A Zn atom (bonded to 3 O; 3.62 Å from the defect) at an O vacancy holding one H (charge +1; as H on metal; the missing O was bonded to 2 Ga and 1 Zn; nearest metals Ga at 1.7 Å, Zn at 2.1 Å, Ga at 2.4 Å, Zn at 3.5 Å and Zn at 3.6 Å) in amorphous In-Ga-Zn oxide (In:Ga:Zn = 1:1:2) was studied in r²SCAN (remark: not checked against measurements; a learned potential made the glass; without the cell's charged background, about 0.2 eV higher per unit of positive charge; with the core hole its sign may differ), where its Zn 1s binding energy shift in the initial-state approximation, relative to the Zn mean in the pristine film equals 0.61 eV and its ΔEB(Zn 1s, initial state) with respect to the same site in the defect-free cell equals 0.05 eV. a two-layer slab of CdI2-type PbCl2 stacked parallel as AbC AbC (sites lettered from the bottom, anions in capitals) was studied in r2SCAN+rVV10 (remark: not checked against measurements), where its K-point valence band edge referenced to the upper vacuum level equals -7.497 eV, its VBM weight on layer 1 from the bottom equals 50 %, its VBM weight on layer 2 from the bottom equals 50 %, its E_CBM(Γ) − E_vac (top side) equals -4.202 eV, its layer-projected weight of the conduction band minimum (CBM) on layer 1 from the bottom equals 50 % and its layer-projected weight of the conduction band minimum (CBM) on layer 2 from the bottom equals 50 %. SiH2Cl2* → SiH2Cl* + Cl* over Si-terminated Mo3Si(110) in the presence of 3.7 PF3 per nm² (1.35 nm² cell) was studied in rev-vdW-DF2 (remark: this method missed its lab check on clean surfaces' barriers; the layer rearranges into a higher form than its reference, and a lower one may exist), where its reverse barrier height, Eb,rev, from products at infinite separation on the surface equals 0.64 eV, its Ea,app (from the gas-phase reactant) equals -0.36 eV and its coverage-induced shift of the transition-state energy from its clean-surface value, both relative to the gas phase equals 0.90 eV. the HCOOH* → CHOH* + O* step on ruthenium(10-15) carrying 1.2 preadsorbed 1,3-cyclohexadiene (chd) molecules per nm² (1.69 nm² cell, chd: 1,3-cyclohexadiene) was studied in r2SCAN+rVV10//rev-vdW-DF2 (remark: the same calculation in rev-vdW-DF2 missed its lab check on clean surfaces' barriers; the clean surface was searched harder than the layer; the clean surface's cell may differ in width), where its coverage-induced shift of the transition-state energy from its clean-surface value, both relative to the gas phase equals 0.10 eV. Within ωB97M-V//ωB97X-D3(BJ), the ligand redistribution SiH2(OCH3)2(g) + BH3(g) → SiH3OCH3(g) + BH2OCH3(g) (remark: not checked against measurements) is found to have a singlet TS enthalpy relative to isolated reactants (T = 298 K) of -14.0 kJ mol⁻¹. Within rev-vdW-DF2, the dissociation of adsorbed CH3CH2I into adsorbed CH3CHI and H on CO-precovered Mo(110) (10.7 CO per nm²) (1.12 nm² cell) (remark: not checked against measurements; the layer rearranges into a higher form than its reference, and a lower one may exist; an adsorbed state may be short-lived) is found to have a reaction energy relative to isolated adsorbed species, without coadsorbate interactions of 0.88 eV. gaseous TiH2F (name: fluorodihydridotitanium) was studied in binary-encounter-Bethe (BEB) theory on G0W0 levels//ωB97X-D3(BJ) (remark: not checked against measurements; an electronic state is unsure), where its total ionisation cross section σ_ion for 10 eV electrons equals 0.0287 Å², its total ionisation cross section σ_ion for 12 eV electrons equals 0.260 Å², its total ionisation cross section σ_ion for 15 eV electrons equals 0.993 Å², its total ionisation cross section σ_ion for 20 eV electrons equals 2.32 Å², its total ionisation cross section σ_ion for 30 eV electrons equals 4.03 Å² and its total ionisation cross section σ_ion for 50 eV electrons equals 5.38 Å². The band of the O-H stretch of hydrogen-bonded OH bonded to two Al and Ti (the higher in wavenumber of 2 such; one mode per cell) at the reacting site after the step O-SiMe3* + TiCl4 → O-TiCl3* + SiMe3Cl (earlier: SiMe3(NMe2) binds at O-H and loses NMe2 as HNMe2) on hydroxylated α-Al2O3(0001) surface with 15.3 bridging OH groups per nm² (1.4 nm² cell) was studied in rev-vdW-DF2 (remark: the product may have lower forms), where its average length of the stretching bonds equals 0.989 Å. the ligand redistribution Sc(CH3)Br2(g) + Al(CH3)3(g) → Sc(CH3)2Br(g) + Al(CH3)2Br(g) was studied in PBE0-D3(BJ)//ωB97X-D3(BJ) (remark: not checked against measurements), where its heat of reaction ΔH at 298 K equals 57.8 kJ mol⁻¹. a shorted FeCAP made of (001)-oriented Pca21 Hf0.5Zr0.5O2 and (100)-oriented, oxygen-terminated IrO2 electrodes (8 cation planes thick, ordered alloy, rutile IrO2 strained to fit the film, abrupt single-domain model, polarization counted from cubic fluorite, with 1/2 O removed and 1/2 F added for each outermost cation at its top interface, polarized away from the top interface) was studied in r2SCAN+rVV10 (remark: not checked against measurements), where its polarisation along the film normal at mid-thickness as a proportion of its bulk value equals 74 %. the decomposition of surface-bound SiH4 to surface-bound SiH3 and H on Rh(211) with 5.6 coadsorbed Cl atoms per nm² (1.07 nm² cell) was studied in harmonic transition-state theory on rev-vdW-DF2 (remark: this method missed its lab check on clean surfaces' barriers; any barrier to entering the layer is left out; no saddle, as the path falls straight to the products), where its log10 of the probability of reaction per impinging gas molecule at 300 °C, provided the layer does not block it equals -0.9. Within DD-RSH-CAM, the Ga_{La} defect in rhombohedral AlLaO3 is found to have a lowest stable defect charge state of -2 e. The Mo_{In}–N_{O} center in bixbyite In2O3 (space group Ia-3) (charge +2, C1 symmetry, local vibrational mode: the 4th highest of 4 found about its light atoms, mostly of atoms other than the defect's N, in a phonon gap) was studied in r²SCAN (remark: its lab check passed, but had no case like this), where its isotopic shift in harmonic frequency on replacing the defect's ¹⁴N with ¹⁵N equals -0.4 1/cm. Within rev-vdW-DF2, cyclo[C(CH3)(SiI)CHCHCHCH]/ScSi(010), Sc/Si termination, axes c < a < b (remark: this method missed its lab check; some starts fell apart, so it may be short-lived) is found to have a formation energy (gas-phase reference states: CH4, SiH4, HI, H2) of 5.05 eV. Within r2SCAN+rVV10, a neutral S atom on Ge's site in clean Ge(111) 2×2 surface with Ge adatoms (1.66 nm² cell) (remark: this method missed its lab check; includes a rearrangement of the surface) is found to have a segregation energy from layer 6 to an outermost-layer site under an adatom, negative if favored of -1.75 eV and a subsurface segregation energy from layer 6 to layer 2, negative if favored of -1.69 eV. Within r2SCAN ΔSCF on r2SCAN+rVV10 geometries, a Cl atom (bonded to Al) of intact adsorbed AlCl3 on hydroxylated monoclinic ZrO2(-111) surface (4.5 bridging OH/nm²) (coverage 0.75 per nm²) (remark: its lab check passed, but had no case like this; a bond of the surface opens) is found to have a Cl 2p3/2 binding energy (referenced to the vacuum level of the adsorbate-free surface, calibrated to one measured line) of 202.66 eV. A metal with a share of the trapped electrons at interstitial H (charge -1; with two electrons trapped on metals) in amorphous ternary oxide containing indium and zinc in a mole ratio of 5 to 1 was studied in r²SCAN (remark: such values missed their lab check, which had only other elements; a learned potential made the glass; most sites may ionize in a larger cell; some sites aren't minima in HSE06; most sites include a lasting rearrangement of the glass; most sites are probably less stable than at charge +1), where its absolute value of C_Q(¹¹⁵In), averaged over 44 In-occupied sites equals 251 MHz, its ¹¹⁵In nuclear quadrupole coupling constant C_Q (absolute value, minimum over 44 indium sites) equals 76 MHz, its max. absolute ¹¹⁵In QCC (C_Q, 44 In sites) equals 422 MHz, its 1σ dispersion in the magnitude of C_Q (e²qQ/h) for ¹¹⁵In over 44 indium sites equals 91 MHz, its average magnitude of C_Q = e²qQ/h for ¹¹⁵In over the 13 sites with In–O coordination number 3 equals 338 MHz and its average magnitude of C_Q = e²qQ/h for ¹¹⁵In over the 17 sites with In–O coordination number 4 equals 201 MHz. Within PW6B95-D3(BJ)//ωB97X-D3(BJ), the gas-phase reaction HfCpCl3 + cyclo[OSiH2OSiH2OSiH2OSiH2] → Hf(OSiH2OSiH2OSiH2OSiH2(cyclo[CHCHCHCHCH]))Cl3 (second reactant: a molecular model of a siloxane ring of four Si; surface modeled: silica) (remark: not checked against measurements; the new group bends back onto the metal, which a surface may not allow) is found to have a heat of reaction ΔH at 298 K of 49.9 kJ mol⁻¹. Within r2SCAN on HSE06 geometries, Al on La's site next to Sr on La's site in hexagonal La2O3 (space group P-3m1) (charge 0, spin 1/2, about C1 symmetry, nucleus: La with 7 O at 2.33 to 2.70 Å, 2.63 Å from the atom with the most spin) (remark: a lower, rearranged state exists) is found to have a N↑ − N↓ in the atom's Voronoi cell of 0.012 electrons. The C_{Si}–F_{C} center in 4H-SiC (space group P6_3mc) (4H polytype, charge +2, Cs symmetry, local vibrational mode: the 2nd highest of 3, mostly of atoms other than the defect's C and F, in a phonon gap) was studied in RPBE at r2SCAN's lattice (remark: its lab check passed, but had no case like this), where its vibrational frequency in the harmonic approximation equals 682 1/cm. The Ar_{i} defect in zinc-blende ZnSe (in the growth that favours it most, with chemical potentials relative to the elements of 0 eV for Ar) was studied in r2SCAN with HSE06 band edges (remark: a lower state may be missing; not checked against measurements), where its energy of formation for net charge +2 with the electron chemical potential at the VBM equals 2.69 eV, its energy of formation for net charge +1 with the electron chemical potential at the VBM equals 3.52 eV, its energy of formation for net charge 0 with the electron chemical potential at the VBM equals 3.92 eV and its E_form (EF at midgap) equals 3.92 eV. Within ωB97M-V/SMD//B3LYP-D4 with no outer waters, the aqueous species Ti(C2H6O7P2)(H2O)4⁺ (octahedral, doublet, ligand bound by 2 phosphoryl O, protonated at alcohol O and phosphoryl O ×2; ligand, in any protonation state: 1-hydroxyethane-1,1-diphosphonate) is found to have an orbital energy of the HOMO of -8.886 eV, a LUMO eigenvalue (state may have diffuse character) of 0.368 eV, a solvation energy from a continuum solvent model of -496.3 kJ mol⁻¹ and a total dipole moment (COM origin) of 27.59 D. Within r2SCAN+rVV10, polar o-ZrO2 co-doped on the cation sublattice with Si (3.12%) and Ce (3.12%) (stress-free, one quasi-random Zr30SiCeO64 cell) is found to have a mean Z* of Si of 4.43 e, a mean Z* of Zr of 5.38 e, a mean Z* of Ce of 5.52 e and a mean Z* of O of -2.68 e. Within HSE06, the Cr_{Ga} defect in cubic GaAs (charge -1, spin 2, about Cs symmetry, nucleus: Ga with 4 As at 2.41 to 2.46 Å, 4.07 Å from the atom with the most spin, mean of 2 alike) (remark: the isotropic part lacks core polarization) is found to have an isotropic hf interaction constant a of ⁶⁹Ga of 24.2 MHz and a Ga-69 dipolar hyperfine constant A_dip (A∥ = A_iso + 2A_dip) of 0.69 MHz. A C atom (bonded to 3 H and N; one of 4 alike) of intact adsorbed Hf(NEtMe)4 on bare cubic TaN(100), distorted (coverage 0.65 per nm²) was studied in r2SCAN on r2SCAN+rVV10 geometries (remark: the thin slab distorts; the surface is metastable, as it has a lower form; the hole is probably overscreened in this small cell), where its Bader charge of C with the core hole (hole charge included) equals -0.82 e and its Bader electrons gained by the adsorbate upon core-hole creation (overestimates the charge transfer) equals 0.59. An O atom (bonded to 3 Ga; 3.59 Å from the defect) (the higher in coupling of 2 such) at interstitial H (charge -1; as a hydroxyl; nearest metals Ga at 2.4 Å, Ga at 2.5 Å, Ga at 2.7 Å, Ga at 2.9 Å and Ga at 3.2 Å) in a-Ga2O3 was studied in r²SCAN (remark: such values missed their lab check; a learned potential made the glass; metals trap two of the electrons; includes a lasting rearrangement of the glass), where its ¹⁷O NMR quadrupolar coupling parameter C_Q equals 3.31 MHz and its EFG asymmetry parameter η equals 0.17. the gas-phase protonolysis TS for Ti(OH)2F2 + H2O → Ti(OH)3F + HF (singlet path) was studied in ωB97X-D3(BJ), where its forming H–F bond length equals 1.13 Å and its Mayer bond order (MBO) of the H–F bond being formed equals 0.50. Within r2SCAN with HSE06 band edges, interstitial Cu in ferroelectric LiTaO3 (space group R3c) (in the growth that favours it most, with chemical potentials relative to the elements of 0 eV for Cu) (remark: a lower state may be missing; the guest may have taken a host atom's site; not checked against measurements) is found to have an energy of formation for net charge +3 with the electron chemical potential at the VBM of -6.07 eV, an energy of formation for net charge +2 with the electron chemical potential at the VBM of -4.18 eV, an energy of formation for net charge +1 with the electron chemical potential at the VBM of -1.34 eV and an E_form (EF at midgap) of 1.25 eV. the reaction MoO2Br2(g) + 5 Si2Cl6(g) + 2 H2(g) → MoSi2(s) + 1/2 SiBr4(g) + 15/2 SiCl4(g) + 2 H2O(g) was studied in CCSD(T) with measured sublimation enthalpies and rev-vdW-DF2's formation energy of the solid, where its ΔH_298K for the reaction equals -4.49 eV. a 4-layer stack of GaS in AbbA BccB CbbC AccA stacking (sites lettered from the bottom, anions in capitals) was studied in optB86b-vdW (remark: not checked against measurements), where its vdW gap d_vdW between layers 1 and 2 from the bottom (atomic plane to atomic plane) equals 3.123 Å, its vdW gap d_vdW between layers 2 and 3 from the bottom (atomic plane to atomic plane) equals 3.140 Å and its vdW gap d_vdW between layers 3 and 4 from the bottom (atomic plane to atomic plane) equals 3.123 Å. Within RPBE//r2SCAN+rVV10, the etch step (*Ge)2(*GeI)GeI + Br(g) → (*Ge)2GeIBr + *GeI• (Br• breaking the Ge-Ge dimer bond) on Ge(100)-(2×1), with one I on each dimer atom (1.28 nm² cell) (remark: r2SCAN+rVV10 missed its lab check on barriers; its electronic state is in doubt; semilocal DFT tends to lower or remove radicals' barriers; the etchant has already bound at the start; the saddle may be that of another motion) is found to have an ETS − E_intermediate of 0.47 eV. Within HSE06 on r2SCAN geometries, a Ga atom (bonded to 4 O; 3.67 Å from the defect) at an O vacancy with one H 2.2 Å away (charge -1; as H on metal; the missing O was bonded to 2 Ga and 1 Zn; the metals nearest to the vacant site are Ga at 1.2 Å, Zn at 1.9 Å, Ga at 2.4 Å, Ga at 2.7 Å and Zn at 3.1 Å) in amorphous ternary oxide containing gallium and zinc in a mole ratio of 2 to 1 (remark: such values missed their lab check; a learned potential made the glass; metals trap two of the electrons) is found to have a ⁷¹Ga quadrupolar coupling constant C_Q of 19.9 MHz.